Simulation summary

Crystal  Space group  System  Functional  Remark  Result
(100) Nb3Si2 surface  #127  13.4 Å film  DFT-PBEsol  -  DOS near EF (about ±0.2 eV) 0.687 states/eV per atom
(11-20) CrAlF6 surface  #148  7.4 Å film  DFT-PBEsol  -  maximum spin magnetic moment on a single atom 2.493 μ_B
(100) CaHOF surface  #31  8.8 Å film  PET-OMAD-S (machine-learned potential)  -  surface energy per unit area 0.82 J/m2
La2Pd3ZnSn4  C222  -  DFT-PBEsol  -  DOS near EF (about ±0.4 eV) 0.444 states/eV per atom
(001) RbSb surface  #19  6.4 Å film  SevenNet-l3i5 (machine-learned potential)  -  surface energy per unit area 0.07 J/m2
Ti8SiC3  R-3m  Ta substituting for Ti (3-fold site), 1 in 16  DFT-r2SCAN  -  unit-cell edge length a 6.182 angstrom; c 16.03 angstrom; ⟨dNN⟩ (dopant site, 3-fold coordination) 2.179 angstrom; change in average atomic volume -0.547 %
Nb3WCN3  #156  O(N) center (site 1 of 3), 1 in 12  DFT-HSE06  -  DOS near EF (about ±0.4 eV) 0.064 states/eV per atom
(110) Ca2LaY surface  #99  10.5 Å film  DFT-PBEsol  -  electron work function 2.84 eV
Sr3Pt8Zn  #8  V(Pt)^0 center (site 1 of 4), 36-atom cell  DFT-r2SCAN  doubtful: a reported test of magnetic order or of stability may not show what is said of it  maximum atomic displacement in the host lattice 0.765 angstrom
(110) ScFeAl2 surface  #123  4.1 Å film  rMS-RPBEl  -  magnetic moment per atom 0.48 μ_B/atom
InAlSe2  #62  -  DFT-HSE06  -  calculated Eg 1.44 eV
(100) BaAl2Sn2 surface  #129  10.1 Å film  DFT-r2SCAN  -  surface energy per unit area 0.46 J/m2
(100) Pd2Cu2Sn surface  #12  12.6 Å film  MACE-MPA-0 (machine-learned potential)  -  surface energy per unit area 1.04 J/m2
Ba2ZnAl7  #115  -  DFT-r2SCAN  -  DOS near EF (about ±0.4 eV) 0.281 states/eV per atom
lithium niobate-type ZnGeO3  -  Ta(Ge) center, 1 in 8  DFT-PBEsol  -  substitution energy E_sub -2.69 eV
Mn2Bi3  -  thin (0001)-oriented layer, about 9 Å thick, with Cr for the outermost Mn  HSE03  -  DOS near EF (about ±0.2 eV) 0.476 states/eV per atom; electron spin polarization in an energy window around EF 18.40 %; maximum spin magnetic moment on a single atom 4.202 μ_B
Hf2CoSn  P21/m  (100) surface, 5.4 Å film  DFT-r2SCAN  -  mean nearest-neighbor separation 2.584 angstrom; extent of the slab's atomic coordinates along the surface normal 4.503 angstrom; shortest interatomic contact 2.511 angstrom
Zr3Ti2Sb3  #193  -  r²SCAN+rVV10  -  DOS near EF (about ±0.4 eV) 0.834 states/eV per atom
C15 TaCr2  -  Au(Cr) center, 1 in 16  DFT-r2SCAN  -  DOS near EF (about ±0.4 eV) 0.921 states/eV per atom
K4LiAg3Se4  I-42m  -  vdW-DF  -  calculated Eg 0.97 eV
Cs2TlTiBr6  #139  Cl(Br) center, 1 in 18  DFT-PBEsol  -  total magnetization of the cell 3 μ_B; maximum spin magnetic moment on a single atom 0.875 μ_B
Mo3PdSe8  #148  -  AM05  doubtful: it includes the strain energy of another functional's geometry  heat of formation -0.20 eV atom⁻¹
(101) Sc4HfCu5 surface  #123  9.4 Å film  r²SCAN+SOC  doubtful: it includes the strain energy of another functional's geometry  surface energy per unit area 1.85 J/m2
Ga2PSb  #1  -  DFT-r2SCAN  -  unit-cell edge length a 4.094 angstrom; unit-cell edge length b 7.103 angstrom; c 10.80 angstrom
Y8S7  #139  V(Y)^0 center (site 1 of 3), 30-atom cell  DFT-HSE06  -  calculated E_LUMO − E_HOMO 0.000 eV
CdZn5SeTe5  P3m1  I substituting for Se, 1 in 4  r²SCAN+rVV10  doubtful: the moment doesn't fit the electron count, so bands are partly filled on this k-mesh  total magnetization of the cell 0.778 μ_B; maximum spin magnetic moment on a single atom 0.042 μ_B
CoRu5Ni6Cu3  P31m  -  DFT-PBEsol  -  mass density 10.45 g cm⁻³; mean nearest-neighbor separation 2.498 angstrom; unit-cell edge length a 4.482 angstrom; c 10.11 angstrom; mean Co–neighbor distance (12 nearest neighbors) 2.551 angstrom; mean Ru–neighbor distance (12 nearest neighbors) 2.563 angstrom
(110) MnAuAg surface  #107  4.7 Å film  HSEsol  doubtful: it includes the strain energy of another functional's geometry  surface energy per unit area 1.08 J/m2
(11-20) CaHSBr surface  #186  4.3 Å film  r²SCAN+SOC  -  electron affinity (EA) 2.29 eV
ZrNbMoN3  #164  Sn(Mo) center, 1 in 8  r²SCAN+D3(BJ)  -  DOS near EF (about ±0.4 eV) 0.379 states/eV per atom
MnAg2Au6Cu2  #12  -  MACE-MPA-0 (machine-learned potential)  -  K0 117 GPa
(100) CaMnRuGe2 surface  #119  8.0 Å film  DFT (LDA)  -  magnetic moment per atom 0.58 μ_B/atom